Simulation summary

TaNbAsP (Pmm2, orthorhombic), uniaxial [010] strain of +1.6%, laterally clamped
functional: DFT-PBEsol
calculated band gap: 0.00 eV